DFT results

## tetragonal Cs2EuBr2Cl2 (I4/mmm)
r²SCAN+rVV10 results
Cs 5p orbital occupancy per atom: 6.0
occupied Cs 5p band center relative to the valence band maximum: -10.38 eV
Eu 5d orbital occupancy per atom: 1.1
Eu 4f orbital occupancy per atom: 7.0
occupied Eu 4f band center relative to the valence band maximum: -0.11 eV
Br 4p orbital occupancy per atom: 5.6

## AcPuZrO6 (P-31c)
r2SCAN results
energy offset ΔE to the next same-spin valence band: 0.00 eV

## orthorhombic Ra3PuSe7 (Imm2)
r²SCAN+rVV10 results
enthalpy of formation: -1.71 eV per atom

## MgRh3 (Imm2)
r2SCAN results
atomic volume: 14.1 Å³/atom